First-principles data

According to r2SCAN+rVV10, the band of the bend of OH bonded to Si (mixed with the Si-O stretch of OH bonded to Si; motion of the slab's own bonds; the 3rd highest in wavenumber of 3 such; one mode per cell) at the reacting site before the step O-H* + Si(nPr)(OMe)3 → O-Si(nPr)(OMe)2* + MeOH on amorphous SiO₂ surface model (OH coverage = 4.1 nm⁻²) (simulation cell of 1.5 nm²) (remark: one small patch, and a learned potential made the glass; less sure, as it couples to atoms that were held) has a relative contribution of the named vibration to the band of 62 %.